| Compound | Symmetry | System | Functional | Result |
|---|---|---|---|---|
| TiPtTe4 | P2/m | at 1.5 GPa | DFT (LDA) | volume per atom 24.8 Å³ per atom |
| iron tungsten silicide (Fe5WSi4) | #123 | - | DFT-PBEsol | lowest optical phonon frequency at Γ (imaginary shown as negative) 80.04 cm⁻¹ |
| Sc-Rh-Cu compound Sc2RhCu | #225 | - | PET-OMAD-S (machine-learned potential) | incompressibility 115 GPa |
| ordered Hg0.2Zn0.8S0.4Se0.6 | #160 | ε_biax = -1.6% in the (10-10) plane | SevenNet-l3i5 (machine-learned potential) | volume per atom 23.2 Å³ per atom |